DFT results

Calculations on the initial uptake of bis(diethylamino)silane after the inhibitor aniline (100 Pa; a layer with a one-molecule gap in each cell wherever it stays) on clean (110) surface of molybdenum in comparison with amorphous SiO2 bearing 4.1 OH per square nanometer (partial pressure of the precursor: 10 Pa) with transition-state theory on rev-vdW-DF2//r2SCAN+rVV10 (no better than guessing on published processes) (remark: this method missed its lab check on sticking probabilities; first steps on ideal surfaces, not a film's selectivity; one patch of a glass that a learned potential made; the reference surface relaxed to a lower form; the slab has a lower form; this approach missed its lab check on selectivity; uptake on Mo(110) may be too high) yield a log10 of the uptake rate on Mo(110) over that on SiO2 (150 °C) of 0.4, a log10 of the uptake rate on Mo(110) over that on SiO2 (250 °C) of 1.7 and a log10 of the uptake rate on Mo(110) over that on SiO2 (350 °C) of 2.7.